With TM, we obtain for Li2ZnGeSe4 (I-42m) (remark: doubtful: it includes the strain energy of another functional's geometry) a ΔE_f of -0.76 eV per atom.
With TM, we obtain for Ca3In6BiSb2 (C2/m) (remark: doubtful: it includes the strain energy of another functional's geometry) a ΔE_f of -0.44 eV per atom.
With SevenNet-0 (machine-learned potential), we obtain for TaIr7 (Fm-3m) a ΔE_f of -0.31 eV per atom.
Calculations on Ga3AlNSb2As (Pm) with DFT (r2SCAN) yield a ΔE_f of -0.21 eV per atom.